DFT results

InTlS₂ in R3m was studied in DFT-LDA, where its heat of formation equals -0.61 eV atom⁻¹.
SnIr₃Ti₃Li₃Si₂ in Imm2 (biaxially strained by +2.25% in the (100) plane) was studied in rev-vdW-DF2, where its V/N equals 14.4 Å^3/atom.
NbCrSr₂O₆ in C2/m (under 2 GPa pressure) was studied in HSE06 hybrid DFT (remark: not the ground state), where its lattice parameter a equals 9.593 Å, its cell parameter along the b axis equals 5.537 Å, its cell parameter along the c axis equals 5.556 Å, its density ρ equals 5.744 g cm⁻³, its mean NN distance equals 2.087 Å and its distance from oxygen to the closest atom in its first coordination shell equals 1.964 Å.
Within DFT (PBEsol), Cu₂Rh in P3̄m1 is found to have an electrical resistivity at 300 K of 8.9 uOhm cm.
Sc₃As₂Bi in P3̄m1 was studied in MACE-MPA-0 (machine-learned potential), where its bulk modulus B equals 76 GPa.
SnNiAg₂ in P4/mmm was studied in DFT (PBEsol), where its density ρ equals 10.11 g cm⁻³, its mean NN distance equals 2.745 Å, its lattice parameter a equals 3.881 Å, its cell parameter along the c axis equals 4.288 Å and its mean distance d_avg of the 12 nearest atoms from the Ag site equals 2.843 Å.
Zn₂RuCa in P4/mmm was studied in PET-OMAD-S (machine-learned potential), where its V/N equals 16.9 Å^3/atom.
Within PET-MAD-S 1.6 (machine-learned potential), InNaCs₂I₄ in P2/m is found to have a V/N of 46.5 Å^3/atom.